{"compound": "Cd2SeS", "space_group": "Pna21", "method": "the study of doping limits (r2SCAN, against HSE06's band edges)", "p-type doping limit above the VBM [eV]": -0.14, "n-type pinning energy below the CBM [eV]": -0.931}
{"compound": "ZnBeSi2N4", "space_group": "I-4", "method": "r2SCAN, without spin-orbit coupling, over all directions", "m_e* [m_e]": 0.44}
{"compound": "Zr2FeSi2", "space_group": "C2/m", "method": "r2SCAN meta-GGA", "computed E_gap [eV]": 0.00}
{"compound": "Mg2CdSe3", "space_group": "Cc", "method": "DD-RSH-CAM with spin-orbit coupling", "computed E_g^dir − E_g (DD-RSH-CAM) [eV]": 0.00}